At the r2SCAN+rVV10 level, monoclinic YZrAsS₅ (space group P2₁) shows a heat of formation of -1.45 eV per atom.
According to r2SCAN+rVV10, tetragonal Sc₂Pd₅Bi₃ (space group P4/mmm) has a heat of formation of -0.53 eV per atom.
According to r2SCANh, GaRhSb2O8 (space group Imm2) has a heat of formation of -1.57 eV per atom.
According to DFT-r2SCAN, monoclinic Ba₂MoSnAs₄ (space group Cm) has a heat of formation of -0.66 eV per atom.